Simulation summary

- Ti5Co2AgC5 in Pmma, no. 51: GGA-PBEsol formation energy from the elements -0.6 eV atom⁻¹
- Sn2MoO7 in Ibam, no. 72: r2SCAN+rVV10 formation energy from the elements -1.9 eV atom⁻¹
- ScTiSbO6 in P-31c: r2SCAN+rVV10 formation energy from the elements -2.8 eV atom⁻¹
- antiperovskite Sr3SbN: r²SCAN formation energy from the elements -1.1 eV atom⁻¹
- RuSiO5 in P1, no. 1: r2SCAN+rVV10 formation energy from the elements -1.8 eV atom⁻¹
- Cu3ZnBeO5 in P42mc: r2SCAN+U formation energy from the elements -1.4 eV atom⁻¹
- Cu5SeS4 in R-3m: r2SCAN+rVV10 formation energy from the elements -0.3 eV atom⁻¹
- NbNiSi in P-62m, no. 189: r²SCAN formation energy from the elements -0.7 eV atom⁻¹
- manganese orthosilicate in R-3, no. 148: r²SCAN formation energy from the elements -2.4 eV atom⁻¹ [measured: Mn2SiO4 (tephroite, Pnma): formation enthalpy = -413.5 kcal/mol, or -2.562 eV/atom (298 K)]
- V3In2Sn5 in Cmce, no. 64: r²SCAN formation energy from the elements 0.0 eV atom⁻¹
- LiSnAs in R-3m, no. 166: r2SCAN+rVV10 formation energy from the elements -0.4 eV atom⁻¹
- Y2Zn2Se5 in C2/m, no. 12: r2SCAN+rVV10 formation energy from the elements -1.5 eV atom⁻¹